First-principles data

Calculations on a (100) film of LaTaGe (about 8 Å thick (on the ordered crystal's own axes), with Ce for the outermost La) with r²SCAN yield a density of states within about 0.2 eV of the Fermi level of 1.685 states/eV per atom, a spin polarisation near the Fermi level of 72.69 % and a largest spin moment on one atom of 0.837 μB. Calculations on CeNiAlSi3 (Cmcm) with HSE yield a volume of 16.3 Å³ per atom. With r²SCAN, we obtain for Li(Ga) in Hf5Ga (Cmmm, No. 65) (1 in 6) a lattice constant a of 4.363 Å, a lattice constant b of 13.19 Å, a lattice constant c of 4.345 Å, a mean distance from the doped site to its 12 nearest neighbours of 3.102 Å and a change in volume per atom of 0.459 %. With PBEsol+DMFT, we obtain for Fe2Co3Al (P2/m, No. 10) a largest lasting moment of a d shell in the paramagnet of 2.453 μB and a largest instantaneous moment of a d shell of 2.698 μB. Calculations on the (010) surface of Ti2Pd3 (Cmcm) (7.0 Å film) with r²SCAN yield a surface energy of 1.66 J/m². Calculations on FeCoGe4 (Cmmm, No. 65) with vdW-DF2 yield a calculated band gap of 0.00 eV. With GGA-PBEsol, we obtain for a La2CoRhO6(11-20) slab (R-3, No. 148) (5.6 Å film) a net magnetic moment of 0.19 μB per atom. With r²SCAN, we obtain for an elemental tantalum(0001) slab (P6_3/mmc, No. 194) (9.3 Å film) a surface energy of 3.64 J/m². Measurements on Ta (Im-3m) find a mean surface energy of 2.5 J/m² (solid-vapor, at the melting point). With r²SCAN+rVV10, we obtain for Ag(Sn) in SnTi3O7 (P2_1/m, No. 11) (1 in 4) (remark: doubtful: it includes the strain energy of another functional's geometry) a substitution energy of 1.96 eV. With rVV10, we obtain for a sheet of AlPSiS (P3m1) (1 layer) (remark: doubtful) an electron affinity of 4.32 eV. Calculations on K3ScV2O8 (P-3m1, No. 164) with PBE0-1/3 yield a calculated widest gap near the Fermi level of 6.302 eV and a calculated gap between filled and empty levels of 6.302 eV. With GGA-PBEsol, we obtain for Ba3Sr3Bi2SbCl3 (Cm) (remark: doubtful) a mean electron effective mass of 0.40 electron masses.